With r²SCAN+rVV10 on rescaled rev-vdW-DF2 geometries, we obtain for N_Al in Al3Ti(110) (Al termination, depth 1.1 Å) (N displaced from the lattice site after relaxation) (remark: the same calculation in rev-vdW-DF2 missed its lab check on pure metals; metastable, as a structure with a displaced host atom lies lower) an energy change on replacing one aluminum atom with nitrogen drawn from gaseous NH3 less 3/2 H2, the removed atom going to solid aluminum of 1.51 eV and a solute segregation energy (zero at the corresponding site 4.0 Å deep, negative where this site is more stable) of 0.21 eV.
Calculations on Ni/Si-terminated NiSi(010) with one Ni atom 1.6 Å below the surface replaced by Si (unit cell with b < a < c) with RPBE on rescaled rev-vdW-DF2 geometries (remark: the same calculation in rev-vdW-DF2 missed its lab check on pure metals; metastable, as a structure with a displaced host atom lies lower) yield a substitution energy of Si for Ni relative to solid Si and ferromagnetic bulk Ni of 1.80 eV and a solute segregation energy (zero at the corresponding site 5.0 Å deep, negative where this site is more stable) of -0.67 eV.
With rev-vdW-DF2, we obtain for substitutional C at a top-layer Si site of the Si-terminated ZrSi2(021) surface (axes c < a < b) (remark: this method missed its lab check on pure metals) a formation energy of substitutional C at the Si site with respect to CH4(g) − 2 H2(g) and Si(s) of 2.22 eV and a solute segregation energy (zero at the corresponding site 5.6 Å deep, negative where this site is more stable) of -0.71 eV.
Calculations on substitutional Ta at the Al site 5.5 Å below the Al-terminated γ-TiAl(110) surface ((hkl) based on the 4-atom cell) with rev-vdW-DF2 (remark: this method missed its lab check on pure metals) yield a ΔE_sub (Ta from Ta(s), Al to Al(s)) of 1.04 eV.